TPSS predicts that a neutral missing Fe atom (V_Fe) in BaFeSi3 (barium iron silicide) [I4mm] (25-atom host supercell) has a density of states within about 0.4 eV of the Fermi energy of 0.569 states/eV per atom.
AM05 predicts that a Si dopant on a Li site (Si_Li) in ferroelectric LiNbO3 (1 of 8 replaced) (remark: doubtful: the moment doesn't fit the electron count, so bands are partly filled on this k-mesh) has a net spin magnetization integrated over the cell of 1.789 μB and a maximum local spin moment of 0.236 μB.
r²SCAN predicts that a Ga dopant on a Sn site (Ga_Sn) (8-fold site) in Sr-Ag-Sn compound Sr2AgSn5 [I4mm] (1 of 20 replaced) has a density of states within about 0.4 eV of the Fermi energy of 0.375 states/eV per atom.
GGA-PBEsol gives a (110) surface slab of Ca-Pd-Bi compound CaPdBi (approximately 7 Å thick) a lattice parameter a of 4.734 Å, a unit-cell edge length b of 6.696 Å, a mean distance to the closest neighbouring atom of 2.800 Å and a geometric thickness (center to center of the outermost atoms) of 4.760 Å.
optB88-vdW gives the Cr-Co compound Cr3Co5 [Cmmm] a density of states within about 0.4 eV of the Fermi energy of 1.590 states/eV per atom and a maximum local spin moment of 0.000 μB.
HSE06 predicts that the W-Cr compound WCr [Imma] has a calculated bandgap energy of 0.0 eV.
r2SCAN+D3(BJ) gives a 2D slab of ZrTiI4 (zirconium titanium iodide) [Cm] (3 layers thick) a cleavage energy Ecl of 0.3 J/m^2.
GGA-PBEsol gives a (110) film of Ba2CaTeO6 (about 12 Å thick, with Se for the outermost O) an E_vac − E_CBM of 4.0 eV.
TM predicts that Ru4Co3Ir5 [C2] has a net spin moment of 0.2 μB per atom.
HSE06 predicts that C substituting for N (next to 6 Sc) in Sc6AlN7 [R-3] (1 in 14) (remark: doubtful: it includes the strain energy of another functional's geometry) has a substitution energy of 4.6 eV.
GGA-PBEsol predicts that the (001) surface of CeO [Fm-3m] (9.8 Å film) has a γ_surf of 1.3 J/m^2.
r²SCAN predicts that a neutral missing Nb atom (V_Nb) in NiNbO4 (nickel niobium oxide) [I41md] (36-atom host supercell) has a net spin magnetization integrated over the cell of 7 μB and a maximum local spin moment of 1.028 μB.
When undoped Sr3Ti2O7 (layered perovskite, I4/mmm) is measured, the band gap is 3.2 eV. HSE06 predicts that a Ni dopant on a Ti site (Ni_Ti) in Ruddlesden–Popper Sr3Ti2O7 (1 of 4 replaced) (remark: doubtful) has a calculated largest gap near EF of 1.631 eV.
r²SCAN gives an In dopant on an Al site (In_Al) (site 2 of 2) in Ga2AlAs3 (gallium aluminum arsenide) [R3] (1 of 4 replaced) a lattice parameter a of 6.966 Å, a c of 19.89 Å, a mean dopant–neighbour distance over the 4 closest atoms of 2.605 Å and a volume change per atom of 1.855 %.
PBEsol+SOC predicts that CeRuAsO [P4/nmm] has a density of states within about 0.2 eV of the Fermi energy of 1.338 states/eV per atom, a maximum local spin moment of 0.488 μB and a magnitude of the largest atomic orbital magnetic moment of 0.409 μB.
r²SCAN gives the (0001) facet of V-Ru-Fe compound V3Ru2Fe2 [R-3m] (thickness t = 5.9 Å) (remark: doubtful) a γ_surf of 2.7 J/m^2.
LDA predicts that Ni12Sn3Sb (nickel tin antimonide) [P4/mmm] (remark: doubtful: it includes the strain energy of another functional's geometry) has an enthalpy of formation of -0.1 eV/atom.
BLYP predicts that the (110) facet of Sc4Ru3Si (scandium ruthenium silicide) [P4/mmm] (thickness t = 11.4 Å) (remark: doubtful: it includes the strain energy of another functional's geometry) has a γ_surf of 1.2 J/m^2.
EV93 predicts that the (11-20) facet of Y2SnC (yttrium tin carbide) [P63/mmc] (thickness t = 3.6 Å) (remark: doubtful) has a density of states within about 0.2 eV of the Fermi energy of 0.249 states/eV per atom.
r²SCAN gives a B dopant on a N site (B_N) in Zr2ZnN (zirconium zinc nitride) [P63/mmc] (B doping level: 5.56%) a lattice parameter a of 3.285 Å, a c of 14.03 Å, a mean dopant–neighbour distance over the 6 closest atoms of 2.324 Å and a volume change per atom of 0.582 %.
TPSS predicts that a Bi dopant on a Si site (Bi_Si) in wadsleyite (Mg2SiO4) [Imma] (1 of 4 replaced) has a net spin magnetization integrated over the cell of 1 μB and a maximum local spin moment of 0.232 μB.
optB86b-vdW gives a Sn dopant on an Al site (Sn_Al) (site 1 of 2) in Al4AsSb3 [I-42m] (1 of 16 replaced) (remark: doubtful: it includes the strain energy of another functional's geometry) a substitution energy of 1.1 eV.
GGA-PBEsol predicts that W substituting for Sc in NiAs-type ScTe [P63/mmc] (1 in 24) has a density of states within about 0.4 eV of the Fermi energy of 0.784 states/eV per atom.
GGA-PBEsol gives TiNbGe [P4/nmm] a bulk modulus K of 170 GPa.
HSE06 gives the (100) surface of W5Mo7 [C2/m] (6.7 Å film) a vacuum work function of 4.9 eV.
GGA-PBEsol gives RbP2H3O6 [P-1] an enthalpy of formation of -1.8 eV/atom.
GGA-PBEsol gives the (110) facet of Pb4SnSSe4 [C2/m] (thickness t = 8.1 Å) an IP of 4.6 eV.
GGA-PBEsol gives neutral C at an interstitial site (C_i) in Y-Zn-Al compound Y4Zn3Al [Pmmm] (32-atom host supercell) a density of states within about 0.4 eV of the Fermi energy of 0.788 states/eV per atom.
r2SCAN+D3(BJ) predicts that Sc6Zr3SO2 [C2/m] has a cell volume per atom of 19 Å³/atom.
GGA-PBEsol predicts that an I dopant on a Te site (I_Te) (next to 3 Ca and 3 Sr) in SrCa2Te3 (strontium calcium telluride) [P-3m1] (1 of 12 replaced) has a substitution energy of 0.5 eV.
r²SCAN gives Sr3PbGe2Se8 [C2] an average distance between Sr and its 8 nearest neighbours of 3.315 Å and an average distance between Pb and its 8 nearest neighbours of 3.291 Å.
r²SCAN predicts that a neutral Ir-on-In antisite in Ir3RhIn4 [I4/mmm] (32-atom cell, from the pure elements) has a formation enthalpy of 1.9 eV.